InGaO$_3$ (Ibca, no. 73) was studied in r²SCAN, where its net magnetic moment equals 0.00 μB per atom. Within r²SCAN, FePd$_5$ (Cmmm, no. 65) is found to have a net magnetic moment of 0.88 μB per atom.